Relaxed structures from a DFT study of MoSi2 (P6222); C40 structure, in shear on (0001) along [-12-10]

They can include metastable forms, forms that only their symmetry keeps from distorting, and reference structures, such as a clean host or a free molecule. Many lattices were held, and may come from another functional.

The crystal (MoSi2), relaxed in r2SCAN with its shear strain held at 1.4% and its other strains free:
{"group": "C2", "cell": {"a": 4.584, "b": 7.94, "c": 6.577, "beta": 90.8}, "sites": [["Mo", "2a", 0, 0.5001, 0], ["Mo", "4c", 0.25, 0.2501, 0.3334], ["Si", "2a", 0, 0.1629, 0], ["Si", "2a", 0, 0.8353, 0], ["Si", "4c", 0.2445, 0.0823, 0.6667], ["Si", "4c", 0.247, 0.9185, 0.3334]]}

The crystal (MoSi2), relaxed in r2SCAN with its shear strain held at 3.5% and its other strains free:
{"group": "C2", "cell": {"a": 4.584, "b": 7.94, "c": 6.585, "beta": 92.0}, "sites": [["Mo", "2a", 0, 0.5003, 0], ["Mo", "4c", 0.2499, 0.2502, 0.3335], ["Si", "2a", 0, 0.1617, 0], ["Si", "2a", 0, 0.834, 0], ["Si", "4c", 0.2428, 0.0828, 0.6668], ["Si", "4c", 0.2489, 0.919, 0.3335]]}

The crystal (MoSi2), relaxed in r2SCAN with its shear strain held at 7% and its other strains free:
{"group": "C2", "cell": {"a": 4.583, "b": 7.937, "c": 6.609, "beta": 93.99}, "sites": [["Mo", "2a", 0, 0.5004, 0], ["Mo", "4c", 0.2498, 0.2504, 0.3337], ["Si", "2a", 0, 0.1597, 0], ["Si", "2a", 0, 0.8318, 0], ["Si", "4c", 0.2401, 0.0838, 0.6668], ["Si", "4c", 0.2481, 0.4198, 0.6662]]}

The crystal (MoSi2), relaxed in r2SCAN with its shear strain held at 10.5% and its other strains free:
{"group": "C2", "cell": {"a": 4.581, "b": 7.932, "c": 6.651, "beta": 95.96}, "sites": [["Mo", "2a", 0, 0.5005, 0], ["Mo", "4c", 0.2498, 0.2506, 0.3342], ["Si", "2a", 0, 0.1578, 0], ["Si", "2a", 0, 0.8296, 0], ["Si", "4c", 0.2379, 0.0848, 0.6668], ["Si", "4c", 0.245, 0.4206, 0.6659]]}

The crystal (MoSi2), relaxed in r2SCAN with its shear strain held at 14% and its other strains free:
{"group": "C2", "cell": {"a": 4.577, "b": 7.925, "c": 6.712, "beta": 97.88}, "sites": [["Mo", "2a", 0, 0.5003, 0], ["Mo", "4c", 0.2498, 0.7509, 0.6654], ["Si", "2a", 0, 0.1562, 0], ["Si", "2a", 0, 0.8275, 0], ["Si", "4c", 0.2364, 0.0857, 0.6667], ["Si", "4c", 0.2426, 0.4213, 0.6655]]}

The crystal (MoSi2), relaxed in r2SCAN with its shear strain held at 17.5% and its other strains free:
{"group": "C2", "cell": {"a": 4.572, "b": 7.915, "c": 6.789, "beta": 99.76}, "sites": [["Mo", "2b", 0, 0.4998, 0.5], ["Mo", "4c", 0.2495, 0.7513, 0.1649], ["Si", "2b", 0, 0.1547, 0.5], ["Si", "2b", 0, 0.8253, 0.5], ["Si", "4c", 0.2355, 0.0867, 0.1665], ["Si", "4c", 0.2405, 0.422, 0.1651]]}

The crystal (MoSi2), relaxed in r2SCAN with its shear strain held at 24.5% and its other strains free:
{"group": "C2", "cell": {"a": 4.561, "b": 7.859, "c": 7.117, "beta": 103.08}, "sites": [["Mo", "2b", 0, 0.5018, 0.5], ["Mo", "4c", 0.1475, 0.7497, 0.1881], ["Si", "2b", 0, 0.1636, 0.5], ["Si", "2b", 0, 0.8401, 0.5], ["Si", "4c", 0.1388, 0.0838, 0.1783], ["Si", "4c", 0.1402, 0.4137, 0.172]]}

The crystal (MoSi2), relaxed in r2SCAN with its shear strain held at 22.75% and its other strains free:
{"group": "C2", "cell": {"a": 4.587, "b": 7.878, "c": 6.925, "beta": 102.48}, "sites": [["Mo", "2a", 0, 0.498, 0], ["Mo", "4c", 0.1956, 0.7531, 0.6858], ["Si", "2a", 0, 0.152, 0], ["Si", "2a", 0, 0.8329, 0], ["Si", "4c", 0.1898, 0.417, 0.66], ["Si", "4c", 0.1924, 0.0885, 0.6683]]}

The crystal (MoSi2), relaxed in r2SCAN with its shear strain held at 21.88% and its other strains free:
{"group": "C2", "cell": {"a": 4.582, "b": 7.876, "c": 6.904, "beta": 102.03}, "sites": [["Mo", "2a", 0, 0.4976, 0], ["Mo", "4c", 0.2052, 0.7534, 0.6833], ["Si", "2a", 0, 0.1516, 0], ["Si", "2a", 0, 0.8307, 0], ["Si", "4c", 0.2002, 0.4183, 0.6602], ["Si", "4c", 0.2036, 0.0883, 0.6667]]}

The crystal (MoSi2), relaxed in r2SCAN with its shear strain held at 21.44% and its other strains free:
{"group": "C2", "cell": {"a": 4.56, "b": 7.884, "c": 6.913, "beta": 101.77}, "sites": [["Mo", "2b", 0, 0.4981, 0.5], ["Mo", "4c", 0.24, 0.7526, 0.1694], ["Si", "2b", 0, 0.1528, 0.5], ["Si", "2b", 0, 0.8238, 0.5], ["Si", "4c", 0.2318, 0.0882, 0.1657], ["Si", "4c", 0.2329, 0.4219, 0.1637]]}

The crystal (MoSi2), relaxed in r2SCAN with its shear strain held at 19.82% and its other strains free:
{"group": "C2", "cell": {"a": 4.568, "b": 7.904, "c": 6.854, "beta": 100.96}, "sites": [["Mo", "2a", 0, 0.4989, 0], ["Mo", "4c", 0.2482, 0.7519, 0.6656], ["Si", "2a", 0, 0.1537, 0], ["Si", "2a", 0, 0.824, 0], ["Si", "4c", 0.2354, 0.0875, 0.666], ["Si", "4c", 0.2397, 0.4223, 0.6643]]}

The crystal (MoSi2), relaxed in r2SCAN with its shear strain held at 20.57% and its other strains free:
{"group": "C2", "cell": {"a": 4.564, "b": 7.897, "c": 6.88, "beta": 101.34}, "sites": [["Mo", "2a", 0, 0.4986, 0], ["Mo", "4c", 0.246, 0.7521, 0.6665], ["Si", "2a", 0, 0.1533, 0], ["Si", "2a", 0, 0.8237, 0], ["Si", "4c", 0.2346, 0.0878, 0.666], ["Si", "4c", 0.2377, 0.4222, 0.6643]]}

The crystal (MoSi2), relaxed in r2SCAN with its shear strain held at 21% and its other strains free:
{"group": "C2", "cell": {"a": 4.563, "b": 7.893, "c": 6.894, "beta": 101.56}, "sites": [["Mo", "2a", 0, 0.4984, 0], ["Mo", "4c", 0.2448, 0.7522, 0.6671], ["Si", "2a", 0, 0.1531, 0], ["Si", "2a", 0, 0.8236, 0], ["Si", "4c", 0.2341, 0.088, 0.6659], ["Si", "4c", 0.2366, 0.4222, 0.6642]]}

The crystal (MoSi2), relaxed in PBEsol with its shear strain held at 1.4% and its other strains free:
{"group": "C2", "cell": {"a": 4.576, "b": 7.926, "c": 6.571, "beta": 90.8}, "sites": [["Mo", "2a", 0, 0.5001, 0], ["Mo", "4c", 0.2499, 0.7501, 0.6666], ["Si", "2a", 0, 0.1633, 0], ["Si", "2a", 0, 0.8349, 0], ["Si", "4c", 0.245, 0.0825, 0.6667], ["Si", "4c", 0.2476, 0.9183, 0.3334]]}

The crystal (MoSi2), relaxed in PBEsol with its shear strain held at 3.5% and its other strains free:
{"group": "C2", "cell": {"a": 4.576, "b": 7.925, "c": 6.578, "beta": 92.0}, "sites": [["Mo", "2a", 0, 0.5001, 0], ["Mo", "4c", 0.2499, 0.7502, 0.6665], ["Si", "2a", 0, 0.162, 0], ["Si", "2a", 0, 0.8336, 0], ["Si", "4c", 0.2432, 0.0831, 0.6668], ["Si", "4c", 0.2495, 0.9189, 0.3335]]}

The crystal (MoSi2), relaxed in PBEsol with its shear strain held at 7% and its other strains free:
{"group": "C2", "cell": {"a": 4.575, "b": 7.922, "c": 6.603, "beta": 93.99}, "sites": [["Mo", "2b", 0, 0.5002, 0.5], ["Mo", "4c", 0.2498, 0.7505, 0.1664], ["Si", "2b", 0, 0.1598, 0.5], ["Si", "2b", 0, 0.8313, 0.5], ["Si", "4c", 0.2402, 0.0841, 0.1669], ["Si", "4c", 0.2473, 0.4198, 0.1661]]}

The crystal (MoSi2), relaxed in PBEsol with its shear strain held at 10.5% and its other strains free:
{"group": "C2", "cell": {"a": 4.573, "b": 7.917, "c": 6.645, "beta": 95.96}, "sites": [["Mo", "2a", 0, 0.4999, 0], ["Mo", "4c", 0.2495, 0.7509, 0.666], ["Si", "2a", 0, 0.1579, 0], ["Si", "2a", 0, 0.8291, 0], ["Si", "4c", 0.2381, 0.0851, 0.6669], ["Si", "4c", 0.2444, 0.4206, 0.6658]]}

The crystal (MoSi2), relaxed in PBEsol with its shear strain held at 14% and its other strains free:
{"group": "C2", "cell": {"a": 4.571, "b": 7.91, "c": 6.704, "beta": 97.89}, "sites": [["Mo", "2b", 0, 0.4995, 0.5], ["Mo", "4c", 0.2489, 0.7513, 0.1655], ["Si", "2b", 0, 0.1561, 0.5], ["Si", "2b", 0, 0.8267, 0.5], ["Si", "4c", 0.2363, 0.0861, 0.1668], ["Si", "4c", 0.2416, 0.4214, 0.1654]]}

The crystal (MoSi2), relaxed in PBEsol with its shear strain held at 17.5% and its other strains free:
{"group": "C2", "cell": {"a": 4.567, "b": 7.899, "c": 6.78, "beta": 99.76}, "sites": [["Mo", "2a", 0, 0.4986, 0], ["Mo", "4c", 0.2477, 0.7518, 0.6654], ["Si", "2a", 0, 0.1544, 0], ["Si", "2a", 0, 0.8246, 0], ["Si", "4c", 0.2353, 0.0873, 0.6666], ["Si", "4c", 0.2396, 0.4221, 0.6649]]}

The crystal (MoSi2), relaxed in PBEsol with its shear strain held at 21% and its other strains free:
{"group": "C2", "cell": {"a": 4.559, "b": 7.866, "c": 6.888, "beta": 101.55}, "sites": [["Mo", "2a", 0, 0.497, 0], ["Mo", "4c", 0.2368, 0.7532, 0.6708], ["Si", "2a", 0, 0.1522, 0], ["Si", "2a", 0, 0.8234, 0], ["Si", "4c", 0.2309, 0.0888, 0.6656], ["Si", "4c", 0.2314, 0.4217, 0.6632]]}

The crystal (MoSi2), relaxed in PBEsol with its shear strain held at 19.25% and its other strains free:
{"group": "C2", "cell": {"a": 4.563, "b": 7.889, "c": 6.827, "beta": 100.68}, "sites": [["Mo", "2a", 0, 0.4978, 0], ["Mo", "4c", 0.2457, 0.7523, 0.6663], ["Si", "2a", 0, 0.1534, 0], ["Si", "2a", 0, 0.8236, 0], ["Si", "4c", 0.2346, 0.088, 0.6664], ["Si", "4c", 0.2377, 0.4222, 0.6644]]}

The crystal (MoSi2), relaxed in RPBE with its shear strain held at 1.4% and its other strains free:
{"group": "C2", "cell": {"a": 4.63, "b": 8.019, "c": 6.635, "beta": 90.8}, "sites": [["Mo", "2a", 0, 0.5001, 0], ["Mo", "4c", 0.2499, 0.2501, 0.3333], ["Si", "2a", 0, 0.1631, 0], ["Si", "2a", 0, 0.8352, 0], ["Si", "4c", 0.2447, 0.0823, 0.6667], ["Si", "4c", 0.2471, 0.9184, 0.3334]]}

The crystal (MoSi2), relaxed in RPBE with its shear strain held at 3.5% and its other strains free:
{"group": "C2", "cell": {"a": 4.63, "b": 8.019, "c": 6.642, "beta": 92.0}, "sites": [["Mo", "2b", 0, 0.5003, 0.5], ["Mo", "4c", 0.2499, 0.2502, 0.8334], ["Si", "2b", 0, 0.1618, 0.5], ["Si", "2b", 0, 0.8339, 0.5], ["Si", "4c", 0.243, 0.0829, 0.1668], ["Si", "4c", 0.249, 0.9189, 0.8335]]}

The crystal (MoSi2), relaxed in RPBE with its shear strain held at 7% and its other strains free:
{"group": "C2", "cell": {"a": 4.629, "b": 8.016, "c": 6.668, "beta": 93.99}, "sites": [["Mo", "2a", 0, 0.5004, 0], ["Mo", "4c", 0.2498, 0.2504, 0.3338], ["Si", "2a", 0, 0.1598, 0], ["Si", "2a", 0, 0.8317, 0], ["Si", "4c", 0.2403, 0.0838, 0.667], ["Si", "4c", 0.248, 0.4198, 0.6661]]}

The crystal (MoSi2), relaxed in RPBE with its shear strain held at 10.5% and its other strains free:
{"group": "C2", "cell": {"a": 4.629, "b": 8.012, "c": 6.71, "beta": 95.96}, "sites": [["Mo", "2a", 0, 0.5005, 0], ["Mo", "4c", 0.2496, 0.2506, 0.3342], ["Si", "2a", 0, 0.1579, 0], ["Si", "2a", 0, 0.8296, 0], ["Si", "4c", 0.2379, 0.0848, 0.667], ["Si", "4c", 0.2452, 0.4206, 0.6657]]}

The crystal (MoSi2), relaxed in RPBE with its shear strain held at 14% and its other strains free:
{"group": "C2", "cell": {"a": 4.627, "b": 8.004, "c": 6.771, "beta": 97.88}, "sites": [["Mo", "2b", 0, 0.5002, 0.5], ["Mo", "4c", 0.2497, 0.251, 0.8349], ["Si", "2b", 0, 0.1562, 0.5], ["Si", "2b", 0, 0.8275, 0.5], ["Si", "4c", 0.2364, 0.0858, 0.1669], ["Si", "4c", 0.2428, 0.4213, 0.1654]]}

The crystal (MoSi2), relaxed in RPBE with its shear strain held at 17.5% and its other strains free:
{"group": "C2", "cell": {"a": 4.623, "b": 7.993, "c": 6.851, "beta": 99.76}, "sites": [["Mo", "2b", 0, 0.4994, 0.5], ["Mo", "4c", 0.2499, 0.7515, 0.1648], ["Si", "2b", 0, 0.1548, 0.5], ["Si", "2b", 0, 0.8253, 0.5], ["Si", "4c", 0.2358, 0.0868, 0.1667], ["Si", "4c", 0.2411, 0.422, 0.1649]]}

The crystal (MoSi2), relaxed in RPBE with its shear strain held at 19.25% and its other strains free:
{"group": "C2", "cell": {"a": 4.619, "b": 7.983, "c": 6.901, "beta": 100.66}, "sites": [["Mo", "2a", 0, 0.4989, 0], ["Mo", "4c", 0.2479, 0.7518, 0.6655], ["Si", "2a", 0, 0.154, 0], ["Si", "2a", 0, 0.8244, 0], ["Si", "4c", 0.2353, 0.0875, 0.6666], ["Si", "4c", 0.2397, 0.422, 0.6644]]}

The crystal (MoSi2), relaxed in RPBE with its shear strain held at 24.5% and its other strains free:
{"group": "C2", "cell": {"a": 4.612, "b": 7.933, "c": 7.172, "beta": 103.1}, "sites": [["Mo", "2b", 0, 0.5018, 0.5], ["Mo", "4c", 0.1477, 0.7499, 0.1893], ["Si", "2b", 0, 0.1631, 0.5], ["Si", "2b", 0, 0.8404, 0.5], ["Si", "4c", 0.1384, 0.0842, 0.1772], ["Si", "4c", 0.1409, 0.4133, 0.1713]]}

The crystal (MoSi2), relaxed in RPBE with its shear strain held at 22.75% and its other strains free:
{"group": "C2", "cell": {"a": 4.64, "b": 7.956, "c": 6.988, "beta": 102.47}, "sites": [["Mo", "2b", 0, 0.4981, 0.5], ["Mo", "4c", 0.1912, 0.7527, 0.187], ["Si", "2b", 0, 0.1521, 0.5], ["Si", "2b", 0, 0.834, 0.5], ["Si", "4c", 0.1854, 0.4162, 0.1603], ["Si", "4c", 0.1867, 0.089, 0.1699]]}

The crystal (MoSi2), relaxed in RPBE with its shear strain held at 21.88% and its other strains free:
{"group": "C2", "cell": {"a": 4.64, "b": 7.956, "c": 6.958, "beta": 102.04}, "sites": [["Mo", "2a", 0, 0.4974, 0], ["Mo", "4c", 0.2012, 0.7534, 0.6852], ["Si", "2a", 0, 0.151, 0], ["Si", "2a", 0, 0.8319, 0], ["Si", "4c", 0.1966, 0.4175, 0.6594], ["Si", "4c", 0.1989, 0.0889, 0.6675]]}

The crystal (MoSi2), relaxed in RPBE with its shear strain held at 21.44% and its other strains free:
{"group": "C2", "cell": {"a": 4.612, "b": 7.948, "c": 6.983, "beta": 101.75}, "sites": [["Mo", "2a", 0, 0.4977, 0], ["Mo", "4c", 0.2317, 0.753, 0.6735], ["Si", "2a", 0, 0.1522, 0], ["Si", "2a", 0, 0.8249, 0], ["Si", "4c", 0.2271, 0.421, 0.6627], ["Si", "4c", 0.2278, 0.0886, 0.6658]]}

The crystal (MoSi2), relaxed in RPBE with its shear strain held at 21% and its other strains free:
{"group": "C2", "cell": {"a": 4.614, "b": 7.965, "c": 6.96, "beta": 101.55}, "sites": [["Mo", "2a", 0, 0.4981, 0], ["Mo", "4c", 0.2419, 0.7525, 0.6685], ["Si", "2a", 0, 0.1528, 0], ["Si", "2a", 0, 0.8239, 0], ["Si", "4c", 0.2331, 0.0883, 0.6661], ["Si", "4c", 0.2351, 0.4218, 0.6637]]}

The crystal (MoSi2), relaxed in RPBE with its shear strain held at 20.12% and its other strains free:
{"group": "C2", "cell": {"a": 4.617, "b": 7.977, "c": 6.929, "beta": 101.11}, "sites": [["Mo", "2a", 0, 0.4986, 0], ["Mo", "4c", 0.2465, 0.752, 0.6662], ["Si", "2a", 0, 0.1536, 0], ["Si", "2a", 0, 0.824, 0], ["Si", "4c", 0.235, 0.0879, 0.6664], ["Si", "4c", 0.2387, 0.422, 0.6641]]}
